Compound  Symmetry  Case  Method  Remark  Specific surface energy [J m-2]
monoclinic Na2CN2  C2/m  (100) surface, 7.1 Å thick film  r²SCAN+D3(BJ)  -  0.85
CdSnGe2O6  C2/c  (001) surface, 5.3 Å film  MACE-MPA-0 (machine-learned potential)  -  0.34
monoclinic FrRbO4  C2/m  (010) surface, 8.5 Å thick film  r²SCAN+D3(BJ)-ATM  -  0.33
tetragonal ordered Mg0.5Hg0.5Te  I-42d  (110) surface, 13.7 Å thick film  N12  -  0.17
tetragonal RuIr4  I4/m  (100) surface, 15.1 Å thick film  PET-OMAD-S (machine-learned potential)  -  3.46
hexagonal MgZnGa  P-6m2  (11-20) surface, 10.8 Å thick film  PBEsol+D3(BJ)  doubtful: it includes the strain energy of another functional's geometry  1.38
rhombohedral CsAcS2  R3m  (11-20) surface, 6.6 Å thick film  mBEEF  doubtful: it includes the strain energy of another functional's geometry  0.59
rhombohedral Zr2ZnN  R-3m  (11-20) surface, 9.8 Å thick film  HSE06  doubtful: it includes the strain energy of another functional's geometry  1.91
Sc6GeTe5  C2/m  (100) surface, 10.0 Å film  HSE06  doubtful: it includes the strain energy of another functional's geometry  0.84
Sc4NbCo5  P4/mmm  (110) surface, 8.7 Å film  PET-OMat-S (machine-learned potential)  -  1.55
tetragonal La2YNi  P4mm  (110) surface, 7.4 Å thick film  HSE06  doubtful: it includes the strain energy of another functional's geometry  0.82
tetragonal Au2Al  I4_1/amd  (001) surface, 5.7 Å thick film  PET-OMAD-S (machine-learned potential)  -  0.74
CoAg2Cu2  I4/mmm  (101) surface, 8.1 Å film  GAM  doubtful: it includes the strain energy of another functional's geometry  1.25
orthorhombic Cu5In  Cmmm  (100) surface, 7.6 Å thick film  HSE06  doubtful: it includes the strain energy of another functional's geometry  1.18
tetragonal MgZr2Rh  P4mm  (110) surface, 4.6 Å thick film  HSE06  doubtful: it includes the strain energy of another functional's geometry  1.52
tetragonal RuPt8  I4/mmm  (110) surface, 11.7 Å thick film  GAM  doubtful: it includes the strain energy of another functional's geometry  1.59
cubic MgScRhPd  F-43m  (110) surface, 8.9 Å thick film  vdW-DF3-opt1  doubtful: it includes the strain energy of another functional's geometry  1.58
tetragonal Hf4MoGe3  I4/mcm  (101) surface, 9.3 Å thick film  PBEsol  -  2.04
orthorhombic Ta3Al  Cmcm  (010) surface, 9.5 Å thick film  EAM (force field)  -  1.68
monoclinic Mo2AsS2  P2_1/m  (010) surface, 9.5 Å thick film  PET-OMAD-S (machine-learned potential)  -  1.37
monoclinic Ba3Ag4Sn2  C2/m  (110) surface, 8.9 Å thick film  LDA  doubtful: it includes the strain energy of another functional's geometry  0.82
Y5HfN6  C2/m  (010) surface, 5.1 Å film  HSE06  doubtful: it includes the strain energy of another functional's geometry  2.47
VW8Mo4  R-3m  (0001) surface, 11.7 Å film  PET-OMat-S (machine-learned potential)  -  3.21
orthorhombic LaS2  -  (100) surface, 4.0 Å thick film  MACE-MPA-0 (machine-learned potential)  -  0.39